Simulation summary

Within HSEsol, In3Se2 (Fdd2) is found to have a near-Fermi-level density of states (DOS, window half-width ≈ 0.2 eV) of 0.150 states/eV per atom. tetragonal In2PdRhLa (P4/nmm) was studied in BLYP, where its near-Fermi-level density of states (DOS, window half-width ≈ 0.2 eV) equals 0.679 states/eV per atom. the monoclinic Nb2Ta2Ti2C3 (001) surface (C2/m) (7.2 Å slab) was studied in r2SCAN meta-GGA, where its near-Fermi-level density of states (DOS, window half-width ≈ 0.2 eV) equals 0.794 states/eV per atom. The (100) surface of SrZn2InGa (I4mm) (8.8 Å film) was studied in HSE12s, where its near-Fermi-level density of states (DOS, window half-width ≈ 0.2 eV) equals 0.406 states/eV per atom. Within DFT-LDA, tetragonal ScLa4 (I4/mmm) is found to have a near-Fermi-level density of states (DOS, window half-width ≈ 0.2 eV) of 1.532 states/eV per atom. the hexagonal In2ZnIr (11-20) surface (P63/mmc) (11.1 Å slab) was studied in BEEF-vdW, where its near-Fermi-level density of states (DOS, window half-width ≈ 0.2 eV) equals 0.400 states/eV per atom. A (100)-oriented film of In4Cu2Au (about 11 Å thick, orientation given in the ordered crystal's axes, with silver in place of the outermost indium) was studied in r2SCAN meta-GGA (remark: doubtful), where its near-Fermi-level density of states (DOS, window half-width ≈ 0.2 eV) equals 0.430 states/eV per atom. the triclinic InCu3Ag (001) surface (P-1) (18.2 Å slab) was studied in N12, where its near-Fermi-level density of states (DOS, window half-width ≈ 0.2 eV) equals 0.318 states/eV per atom. Within DFT-LDA, the trigonal Fe5Si (10-10) surface (P-3m1) (13.6 Å slab) is found to have a near-Fermi-level density of states (DOS, window half-width ≈ 0.2 eV) of 0.919 states/eV per atom, a spin polarisation in the vicinity of the Fermi level of -16.35 % and a largest single-site spin moment (m_max) of 2.628 Bohr magnetons. The (100) surface of Pt3Cu4 (C2/m) (10.4 Å film) was studied in HSE06 hybrid DFT, where its near-Fermi-level density of states (DOS, window half-width ≈ 0.2 eV) equals 0.352 states/eV per atom. the orthorhombic Zn5Pd (010) surface (Amm2) (4.2 Å slab) was studied in DFT (PBEsol) (remark: doubtful), where its near-Fermi-level density of states (DOS, window half-width ≈ 0.2 eV) equals 0.392 states/eV per atom. Within HSE06 hybrid DFT, a (001)-oriented film of AlPd8 (t ≈ 8 Å, outermost Al atoms replaced with In) is found to have a near-Fermi-level density of states (DOS, window half-width ≈ 0.2 eV) of 0.652 states/eV per atom. tetragonal La5As4S (I4/mmm) was studied in r²SCAN+D4, where its near-Fermi-level density of states (DOS, window half-width ≈ 0.2 eV) equals 0.235 states/eV per atom. Within vdW-DF-C09, rhombohedral VTi3CN3 (R3m) is found to have a near-Fermi-level density of states (DOS, window half-width ≈ 0.2 eV) of 0.419 states/eV per atom. the cubic InPd3 (311) surface (Pm-3m) (3.6 Å slab) was studied in vdW-DF-C09, where its near-Fermi-level density of states (DOS, window half-width ≈ 0.2 eV) equals 0.852 states/eV per atom. Within HSEsol, Hf3Pt2NiAl3 (P-62m) is found to have a near-Fermi-level density of states (DOS, window half-width ≈ 0.2 eV) of 0.190 states/eV per atom.